Simulation summary

[DFT-PBE] PdPtSi2 (Pmn21, no. 31), (100) surface plane, 5.3 Å thick layer: work function = 4.7 eV
[DFT-PBE] Ti2Hf2CN3 (R-3m, no. 166), (11-20) surface plane, 6.3 Å thick layer: work function = 3.5 eV
[PBE+D3(BJ)] CrCo3O8 (R-3m), sheet, 1 layer: work function = 7.5 eV
[RPBE] ordered TiGe0.5Si1.5 (C2, no. 5), (100) surface plane, 6.3 Å thick layer: work function = 3.9 eV
[rev-vdW-DF2] Ta2HfC3 (I4/mmm, no. 139), (001) surface plane, 20.2 Å thick layer: work function = 3.9 eV
[DFT-r2SCAN] GeCSi6 (Cm, no. 8), (010) surface plane, 5.5 Å thick layer (remark: doubtful: the cells may differ in a second way, such as a distortion that only some of them made, so their differences needn't come from the stated change): work function = 5.0 eV
[DFT-PBEsol] Sn2Ni3Ag2 (Cm, no. 8), (010) surface plane, 4.0 Å thick layer: work function = 4.5 eV
[DFT-PBEsol] L10 CuAu (P4/mmm, no. 123), (110) surface plane, 8.0 Å thick layer: work function = 5.1 eV
[DFT-PBE] tantalum monoboride (Fm-3m, no. 225), (001) surface plane, 18.4 Å thick layer: work function = 4.8 eV [measured: TaB (Cmcm): work function 2.9 eV]
[WC] AlZn (R-3m, no. 166), (11-20) surface plane, 4.3 Å thick layer: work function = 4.2 eV
[PBEsol+D3] In2AsBi (P4mm), sheet, 1 layer (remark: doubtful): work function = 4.2 eV
[DFT-PBEsol] Zr4S4Te3Se, isolated sheet (remark: doubtful): work function = 5.0 eV
[DFT-PBEsol] PdCo (R-3m, no. 166), (10-10) surface plane, 5.3 Å thick layer: work function = 4.8 eV
[DFT-PBEsol] NbTi3N4 (P4/mmm, no. 123), (110) surface plane, 4.3 Å thick layer: work function = 2.7 eV
[DFT-r2SCAN] cubic titanium(II) hydride, (111) surface plane, 23.0 Å thick layer: work function = 4.1 eV
[DFT-PBEsol] rutile VO2 (P42/mnm), (100) surface, 9.1 Å film: work function = 5.7 eV [measured: VO2 (P21/c): work function 4.81 eV]
[DFT-PBE] Ta2WMo2 (Cm), (010) surface, 6.8 Å film: work function = 4.7 eV
[DFT-PBEsol] cubic scandium(III) nitride, (001) surface plane, 8.9 Å thick layer: work function = 3.6 eV
[DFT-PBEsol] NiCoFe2 (I-4m2, no. 119), (100) surface plane, 5.2 Å thick layer: work function = 4.7 eV
[DFT-PBEsol] MnP (Pnma), (001) surface, 5.8 Å film (remark: doubtful): work function = 5.1 eV
[vdW-DF2] Ta2TiSi6 (C222, no. 21), (001) surface plane, 6.6 Å thick layer: work function = 4.1 eV
[DFT-PBEsol] In3P2As (I4/mmm, no. 139), (100) surface plane, 3.9 Å thick layer (remark: doubtful): work function = 4.6 eV
[DFT-PBEsol] NiCoIrSi6 (I4mm, no. 107), (100) surface plane, 3.8 Å thick layer: work function = 4.7 eV
[DFT-PBE] niobium monophosphide (I41md, no. 109), (110) surface plane, 4.7 Å thick layer: work function = 4.7 eV